Within r²SCAN+SOC, the (11-20) surface of ordered Hf1.5Ti0.5BiP (P3m1, no. 156) (9.4 Å film) is found to have a work function φ of 4.1 eV.

Within DFT (r2SCAN), a neutral Cu-site vacancy (V_Cu) (10-fold site) in YNi4Cu8 (C2/m, no. 12) (26-atom cell) is found to have a D(E) averaged from about 0.4 eV below to about 0.4 eV above EF of 0.625 states/eV per atom.